At the GGA-PBEsol level, B substituting for C in Nb2CAs MAX phase [P63/mmc] (1 in 8) shows a density of states N(E) averaged over approximately E<sub>F</sub> ± 0.4 eV of 0.338 states/eV per atom.

At the LDA level, InAl<sub>3</sub>(110) [Pmmm] (9.6 Å thick) shows a work function of 4.13 eV.

According to PBE+D3(BJ), neutral V<sub>Ti</sub> in TiSn<sub>2</sub>SSe<sub>5</sub> [P3m1] (36-atom supercell, elemental reference states) has a defect formation enthalpy ΔH<sub>f</sub> of 5.13 eV.

At the GGA-PBE level, rock-salt barium monotelluride(110) (9.8 Å thick) shows a surface energy σ of 0.54 J m-2.

At the HSE level, a 2D sheet of BiSbSeTe<sub>2</sub> [R3m] (layer count 2) (remark: doubtful) shows a conduction band minimum below the vacuum level of 4.60 eV.

According to GGA-PBE, the (010) surface of PbGeO4 [Cmmm] (3.4 Å film) has a calculated energy band gap of 0.00 eV.

According to GGA-PBEsol, CaF2-type cobalt disilicide has a density of states N(E) averaged over approximately E<sub>F</sub> ± 0.2 eV of 0.339 states/eV per atom and a ⟨v<sub>F</sub>⟩ of 7.527 10⁵ m/s.

At the rev-vdW-DF2 level, neutral Se<sub>W</sub> in NbWSe<sub>2</sub>Te<sub>2</sub> [P3m1] (simulation box of 24 atoms) shows an average nearest-neighbor outward relaxation at the defect site of 0.171 Å and a largest host-atom relaxation distance of 0.248 Å.

At the rev-vdW-DF2 level, Sc<sub>2</sub>Ge<sub>2</sub>Sb<sub>2</sub>Te<sub>3</sub>Se<sub>5</sub> [Pm] shows a mean atomic volume of 26.8 Å^3/atom.

According to MACE-MPA-0 (machine-learned potential), O<sub>N</sub> (site 5 of 5) in YSc<sub>3</sub>InN<sub>5</sub> [R3m] (substituted fraction x = 1/20) has a ΔE<sub>sub</sub> of -3.05 eV.

At the GGA-PBE level, Cd<sub>4</sub>SSe<sub>3</sub>(010) [Cm] (8.7 Å thick) shows a surface energy σ of 0.24 J m-2.

According to MEAM (force field), alpha-cobalt metal(0001) [P6<sub>3</sub>/mmc] (9.9 Å thick) has a surface energy σ of 2.10 J m-2. As measured, Co (β (HCP), P63/mmc) has a mean surface energy of 2.1 J/m².

At the GGA-PBEsol level, Mg<sub>2</sub>SnZnO<sub>4</sub>(110) [I4mm] (6.5 Å thick) shows a surface energy σ of 0.47 J m-2.

According to GGA-PBE, neutral V<sub>As</sub> in K<sub>2</sub>As<sub>2</sub>SnS<sub>6</sub> [P-3] (33-atom supercell, elemental reference states) has a defect formation enthalpy ΔH<sub>f</sub> of 1.39 eV.

At the GGA-PBEsol level, Mn substituting for W in WRe [Cmmm] (6.25% Mn) shows a density of states N(E) averaged over approximately E<sub>F</sub> ± 0.4 eV of 0.813 states/eV per atom, a DOS spin polarization near E<sub>F</sub> of 2.70 %, a total spin magnetic moment of the cell of 2.611 μ_B and a largest local magnetic moment (spin contribution) of 2.583 μ_B.

At the LDA level, Na<sub>3</sub>LiS<sub>4</sub>(11-20) [P-6m2] (4.3 Å thick) shows a calculated direct band gap of 1.606 eV.

At the GGA-PBEsol level, neutral V<sub>Ge</sub> (site 1 of 5) in Ge<sub>5</sub>Si<sub>3</sub> [P3m1] (simulation box of 32 atoms) shows a calculated HOMO-LUMO energy gap ΔE<sub>HL</sub> of 0.000 eV.

At the GGA-PBE level, Fe<sub>Pt</sub> in Pt<sub>2</sub>Si<sub>3</sub> [P6<sub>3</sub>/mmc] (substituted fraction x = 1/12) shows a ΔE<sub>sub</sub> of 0.32 eV.

At the GGA-PBE level, O<sub>C</sub> in rock-salt tantalum monocarbide (substituted fraction x = 1/16) shows a density of states N(E) averaged over approximately E<sub>F</sub> ± 0.4 eV of 0.295 states/eV per atom.

At the PBE+D3 level, InGaAl4P6 [Cm] (remark: doubtful: it includes the strain energy of another functional's geometry) shows an E<sub>f</sub> of -0.54 eV per atom.

At the LDA level, neutral V<sub>N</sub> (next to 2 Al, 3 In and 1 Sc) in Sc<sub>3</sub>In<sub>3</sub>AlN<sub>7</sub> [Cm] (28-atom supercell, elemental reference states) (remark: doubtful: it includes the strain energy of another functional's geometry) shows a defect formation enthalpy ΔH<sub>f</sub> of 2.81 eV.

At the r2SCAN+D3(BJ)-ATM level, neutral S<sub>Al</sub> in GaAlS<sub>3</sub> [R3c] (40-atom supercell, elemental reference states) (remark: doubtful: it includes the strain energy of another functional's geometry) shows a defect formation enthalpy ΔH<sub>f</sub> of 5.57 eV.

At the MACE-MPA-0+D3(BJ) (machine-learned potential) level, neutral O<sub>i</sub> in Cu<sub>2</sub>GaAlO<sub>4</sub> [P2/m] (32-atom supercell, elemental reference states) shows a defect formation enthalpy ΔH<sub>f</sub> of 0.09 eV.

According to GGA-PBEsol, Zn<sub>Al</sub> in Sc<sub>3</sub>Al<sub>2</sub>N<sub>5</sub> [R-3m] (25% Zn substitution) (remark: doubtful: the moment doesn't fit the electron count, so bands are partly filled on this k-mesh) has a calculated largest energy gap near the Fermi level of 0.267 eV and a calculated HOMO-LUMO energy gap ΔE<sub>HL</sub> of 0.000 eV.

According to MACE-MPA-0 (machine-learned potential), Cu<sub>6</sub>In<sub>3</sub>Sc<sub>2</sub>GaO<sub>12</sub> [P-31m] has an E<sub>f</sub> of -1.70 eV per atom.

At the r²SCAN level, neutral Ti<sub>i</sub> in TiSiO<sub>4</sub> (titanium orthosilicate) [I-4m2] ((001) biaxial strain ε = -1.5% (indexed on the ordered crystal's axes), 24 atoms per cell) shows a total spin magnetic moment of the cell of 2 μ_B and a largest local magnetic moment (spin contribution) of 1.609 μ_B.

According to r²SCAN, Bi7Si [Pm-3m] has a density of states N(E) averaged over approximately E<sub>F</sub> ± 0.4 eV of 0.531 states/eV per atom.

At the GGA-PBEsol level, neutral V<sub>Cd</sub> in PbCdSeTe [R3m] (28-atom supercell, elemental reference states) (remark: doubtful) shows a defect formation enthalpy ΔH<sub>f</sub> of 1.45 eV.

According to PBE+D3, SnSiO<sub>4</sub>(110) [C222<sub>1</sub>] (15.3 Å thick) (remark: doubtful: it includes the strain energy of another functional's geometry) has a surface energy σ of 0.72 J m-2.

At the GGA-PBE level, PdNiGeSi(010) [Pmn2<sub>1</sub>] (11.5 Å thick) shows an avg. NN distance r<sub>NN</sub> of 2.385 Å, a film thickness t from the outermost nuclear positions of 10.63 Å and a minimum atomic pair distance r<sub>min</sub> of 2.295 Å.

At the revPBE+D3(BJ) level, delafossite copper indium oxide(10-10) (4.8 Å thick) (remark: doubtful: it includes the strain energy of another functional's geometry) shows a surface energy σ of 1.63 J m-2.

According to GGA-PBEsol, Ni<sub>Cu</sub> in Cu<sub>2</sub>TlTe<sub>2</sub> [I4/mmm] (25% Ni substitution) has a density of states N(E) averaged over approximately E<sub>F</sub> ± 0.4 eV of 0.444 states/eV per atom.